First-principles data

We ran GGA-PBEsol on Zr$_{9}$N$_{10}$ in P6$_{3}$/mmc and found that its B$_{0}$ is 242 GPa. We ran r²SCAN on CuTcO$_{4}$ in C2/m and found that its magnetization M is 0.0 μB per atom. We ran HSE on Mo$_{5}$O$_{12}$ in P2$_{1}$3 and found that its atomic volume is 19 A^3/atom. When K$_{2}$Ti$_{2}$O$_{3}$Se$_{2}$ in C2/m is calculated with HSE, the atomic volume is 21 A^3/atom. When the (170) magnesium selenide surface in Cmcm is calculated with r²SCAN, the surface energy is 0.4 J/m^2. When RaIn$_{2}$Te$_{4}$ in Cccm is calculated with r2SCAN+rVV10, the atomic volume is 40 A^3/atom. When ThMnB$_{2}$ in Pnma is calculated with r²SCAN, the modulus of rigidity is 81 GPa and the elastic modulus is 193 GPa. When CaGdSc$_{4}$O$_{8}$ in Pmn2$_{1}$ is calculated with r²SCAN, the density is 5.07 g/cm3, the decomposition energy (negative if stable) is 29 meV/atom, the atomization energy per atom is 6.85 eV/atom and the DOS at E$_{F}$ is 0.15 per eV per atom. We ran r2SCAN+rVV10 on a neutral vacancy on the Pb sublattice (V$_\text{Pb}$) in SrPbS$_{2}$ in P4/mmm and found that its change in net magnetic moment per vacancy is 0.00 μ_B. We ran r2SCAN+U on Na4Ni7O16 in P-1 and found that its modulus of rigidity is 45 GPa and its elastic modulus is 115 GPa. When the (111) surface plane of K$_{3}$NbO$_{3}$(O$_{2}$) in Pnma is calculated with r²SCAN, the surface energy is 0.3 J/m^2. We ran r²SCAN on the (10-10) surface of Li23N8H in P3m1 and found that its surface energy is 0.6 J/m^2. We ran r²SCAN on Hf9Si8N16 in P-62m and found that its modulus of rigidity is 93 GPa and its elastic modulus is 236 GPa. We ran r2SCAN, against HSE06's band edges on substitutional Ca on the Nd site (Ca$_\text{Nd}$) in BaNd$_{2}$Ir$_{2}$H$_{12}$Te in P$\bar{3}$m1 (remark: 4f levels left out) and found that its donor transition level below the conduction band minimum is 2.10 eV, its distance of the deepest charge transition level from the closer band edge is 0.59 eV and its E$_{A}$ − E$_{V}$ of the dopant is 0.59 eV. We ran HSE on Li$_{3}$Sb$_{4}$O$_{12}$ in P$\bar{1}$ and found that its calculated minimum direct band gap is 2.03 eV and its calculated E$_{gap}$ with SO coupling is 1.94 eV. We ran r2SCAN+rVV10 on Sr$_{2}$Pb$_{6}$La$_{4}$V$_{5}$S$_{22}$ in P$\bar{1}$ (orbitals: La Pb S Sr V) and found that its La s-orbital character of the CBM in the freestanding monolayer is 0.00 %, its La d-projected weight of the lowest unoccupied states in a free-standing layer is 1 %, its share of La f at the bottom of a free layer's empty states is 0.00 %, its Pb s-orbital character of the CBM in the freestanding monolayer is 0.00 %, its Pb p-orbital character of the CBM in the freestanding monolayer is 0.00 % and its S s-orbital character of the CBM in the freestanding monolayer is 1 %. We ran r2SCAN+rVV10 on AcVO$_{4}$ in P2$_{1}$/c and found that its formation energy from the elements is -3.4 eV/atom. When Al$_{2}$SeO$_{6}$ in P4$_{2}$/mnm is calculated with r²SCAN, the modulus of rigidity is 157 GPa and the elastic modulus is 384 GPa. We ran r²SCAN on Sr$_{2}$Th$_{3}$Sn$_{3}$C in P6$_{3}$/mcm and found that its B$_{0}$ is 62 GPa. We ran r2SCAN+U on Mg$_{3}$W$_{2}$O$_{10}$ in Pbcn and found that its atomic volume is 11 A^3/atom. When the (111) Ba$_{2}$Pa$_{2}$O$_{7}$ surface in Fd$\bar{3}$m is calculated with r2SCAN+rVV10 (remark: may be polar), the surface energy is 1.3 J/m^2. When In$_{16}$Ga$_{3}$Sb$_{25}$ in P3m1 (spin-restricted) is calculated with r2SCAN+rVV10, the formation energy from the elements is -0.1 eV/atom. When the (101) strontium zinc tungstate surface in P2$_{1}$/c is calculated with r²SCAN, the surface energy is 1.1 J/m^2. When an interstitial He atom (He$_\text{i}$) in sodium tetratitanate in C2/m is calculated with r²SCAN, the He binding energy (one added atom) is -0.12 eV, the effective volume of one added helium atom is 1.1 Å³ and the change in the cell's net magnetic moment due to a single helium interstitial is 0.00 μ_B.